Crystal & Case & Functional & Remark & Result \\
\hline
NH$_2$-functionalized (101) face of α-cristobalite SiO$_2$ (4.9 groups/nm²) & band of the rock of NH2 bonded to Si (mixed with the Si-N stretch of NH2 bonded to Si; motion of the slab's own bonds; 8 modes per cell) at the reacting site before the step N-H* + HfCl4 → N-HfCl3* + HCl, 1.6 nm² cell & r2SCAN+rVV10 & such values missed their lab check in r2SCAN+rVV10; one of several forms of this termination & harmonic wavenumber (intensity-weighted mean) 910 cm-1; harmonic wavenumber with D in place of H 757 cm-1 \\
elemental silicon-I & B$_\text{Si}$-F$_\text{i}$ complex, charge 0, C1 but nearly Cs symmetry, local vibrational mode: the 2nd highest of 4, shared by the defect's B and F & RPBE at r2SCAN's lattice & - & harmonic wavenumber (64-site cell, one k-point) 625 cm-1 \\